Calculated properties

PrGeSi in Imma, #74
functional: GGA-PBEsol
lattice constant b: 4.057 Å
density: 6.564 g/cm³
mean distance to the nearest neighbour: 2.622 Å
shortest distance between two atoms: 2.326 Å